First-principles data

The etch step (*O)3Si(OH) + HF(g) → (*O)3SiF + H2O(g) (HF replacing OH, with a neighbouring group of the surface as the proton's relay) on a-SiO$_2$ surface, OH coverage 4.1 nm⁻² (initial Si site coordination: 4 O at 1.59/1.61/1.64/1.65 Å, A$_{cell}$ = 1.45 nm²) was studied in ωB97M-V//r2SCAN+rVV10 (remark: not checked against measurements; one patch of a glass that a learned potential made; one site of one small amorphous model; the surface is metastable, as it has a lower form), where its E$_{ads}$ before reaction (negative = bound) equals -0.70 eV, its reaction energy at infinite separation of both reactants and products equals -0.33 eV, its reaction energy from the separated reactants to the adsorbed products, before desorption equals -0.38 eV and its product desorption energy equals 0.05 eV.
Within HSE06-D3(BJ)//r2SCAN+rVV10 with a ωB97M-V cluster correction, the reaction SiH2(g) + Cl* → SiH2Cl* (insertion in a surface bond) at a surface Si atom on Si(110) surface with Cl termination (slab model with a 1.25 nm² lateral cell) (remark: not checked against measurements; a structure isn't fully relaxed; includes the strain of a crowded layer) is found to have an E$_{ads}$ before reaction (negative = bound) of -0.41 eV and a reaction energy with the separated reactants as the zero of energy, to the product of -2.40 eV.